PBEsol + Landauer transport run on Mn at the Σ = 9 (114)[11̄0] symmetric tilt grain boundary in fcc Ir, substituting for Ir, 0.8 solute atoms per nm² (remark: the same calculation in r2SCAN missed its lab check on pure metals' clean boundaries; a lower structure may exist; what a magnetic solute adds depends strongly on the functional; may not be converged) finished: RA_↑ = 1.13 fΩ m², spin-down areal resistance = 1.15 fΩ m²
PBEsol + Landauer transport run on Mn replacing Si at a (101) twin boundary in NiSi (MnP-type), 1.98 solute atoms per nm² (remark: the same calculation in r2SCAN missed its lab check on pure metals' clean boundaries; a lower structure may exist; what a magnetic solute adds depends strongly on the functional; may not be converged) finished: RA_↑ = 4.70 fΩ m², spin-down areal resistance = 4.66 fΩ m²